First-principles data

r²SCAN gives Mn2MoO5 (space group I41/amd) a ρ of 4.31 g cm⁻³, an energy relative to the most stable decomposition products of 120 meV atom⁻¹ and a cohesive energy (E_coh) of 5.29 eV per atom. r²SCAN+rVV10 gives orthorhombic RbOH·H₂O (space group Cmc2₁) a ρ of 2.91 g cm⁻³, an energy relative to the most stable decomposition products of 23 meV atom⁻¹ and a cohesive energy (E_coh) of 3.56 eV per atom. PBE gives TiV2S3 (space group P63/mmc) a ρ of 4.90 g cm⁻³, an energy relative to the most stable decomposition products of 85 meV atom⁻¹, a cohesive energy (E_coh) of 5.27 eV per atom and a DOS at EF of 0.77 per eV per atom. r²SCAN gives cubic ScMgRhPb (space group F4̄3m) a ρ of 8.50 g cm⁻³, an energy relative to the most stable decomposition products of 196 meV atom⁻¹ and a cohesive energy (E_coh) of 3.91 eV per atom.